Simulation summary

At the harmonic transition-state theory on RPBE//rev-vdW-DF2 level, dissociation of adsorbed cyclo[CCHCHCHCHCH] into cyclo[CCCHCHCHCH]* and H* on Ru(0001) shows a log10(kf/s⁻¹) at 200 °C of 8.2, a log10(kf/s⁻¹) at 300 °C of 9.2, a log10(kf/s⁻¹) at 400 °C of 9.9 and a base-10 logarithm of the per-site reverse rate constant in s⁻¹ at 300 °C and unit coverages of 6.9.

According to harmonic transition-state theory on RPBE//rev-vdW-DF2, the loss of one H atom from adsorbed CH3CH to the Mo(110) surface, leaving CH3C* and H* has a log10(kf/s⁻¹) at 200 °C of 13.0, a log10(kf/s⁻¹) at 300 °C of 13.1, a log10(kf/s⁻¹) at 400 °C of 13.1 and a base-10 logarithm of the per-site reverse rate constant in s⁻¹ at 300 °C and unit coverages of 4.2.